DFT results

DFT (PBEsol) predicts that H-phase CSTi₂ has a basal-plane ρe-ph at 300 K of 13.87 μΩ-cm, a phonon-limited resistivity along the c axis at 300 K of 17.01 μΩ-cm, an e-ph coupling constant of 0.114 and an electron mean free path at 300 K of 20.59 nm. Measurements on it find a resistivity of 52 μΩ cm (211 MAX phase, 300 K) and a resistivity of 52 μΩ cm (MAX phase, 300 K, residual resistivity ratio 2.3).
r2SCAN meta-GGA gives Ta3TiC4 (P4/mmm) an average DOS within approximately ±0.2 eV of the Fermi level of 0.308 states/eV per atom.
r2SCAN meta-GGA gives MoRuSi (F-43m, no. 216) an average DOS within approximately ±0.2 eV of the Fermi level of 0.152 states/eV per atom and an average electron speed at the Fermi level of 3.384 10⁵ m/s.
WC gives cubic zinc telluride a reciprocal of the direction-averaged inverse hole effective mass of 0.180 m_e. In experiments on it, the hole mass is 0.6 m_e (300 K).